Simulation summary

We ran r2SCAN on a Ga atom (neighbours O at 1.84, 1.86 and 1.87 Å; H at 1.60 Å; nearest metal Zn at 3.01 Å; 1.6 Å from the defect) at an O vacancy holding one H (charge +1; as H on metal; the missing O was bonded to 2 Ga and 1 Zn; nearest metals Ga at 1.7 Å, Zn at 2.2 Å, Ga at 2.9 Å, Ga at 3.0 Å and Zn at 3.3 Å) in a-InGaZnO (In:Ga:Zn = 1:2:1) (remark: such values missed their lab check; a learned potential made the glass; includes a lasting rearrangement of the glass; the sign means little, as η is near 1) and found that its nuclear quadrupole coupling constant C_Q of ⁷¹Ga is 13.8 MHz and its ηQ is 0.96.
We ran PBEsol on volume diffusion of scandium in rhodium (remark: the same calculation in r2SCAN missed its lab check) and found that its activation enthalpy of diffusion, including any defect formation enthalpy is 3.85 eV.